First-principles data

Compound  Space group  Case  Theory  Remark  Result
HfZrO4 (hafnium zirconate)  Pc  complex of aluminum substituting for zirconium and nitrogen substituting for oxygen (Al(Zr)–N(O)), polar orthorhombic phase, Hf and Zr in alternate (001) planes, charge +1, spin 1/2, on the O site with 1 Hf and 2 Zr at a mean 2.11 Å, about C1 symmetry, nucleus: Hf with 7 O at 2.05 to 2.27 Å, 3.06 Å from the atom with the most spin  DD-PBE0 on HSE06 geometries  the isotropic part lacks core polarization  Hf-177 isotropic HFCC 28.6 MHz; ¹⁷⁷Hf anisotropic hyperfine parameter b (A∥ = a + 2b) 2.36 MHz
an S vacancy with added H near the interface of amorphous Al2O3 on monolayer MoS2  -  1.5 Å into the monolayer MoS2 from interface 1  r2SCAN+rVV10  one site in one model; the passivant doesn't stay bonded at the defect; its depth differs with its charge; the same calculation in HSE06 missed its lab check  defect level (+1/0) above the valence band edge of monolayer MoS2 0.64 eV